the TlAgO2 (01-12) surface (space group R-3m) was studied in r²SCAN, where its surface energy equals 0.53 J/m2.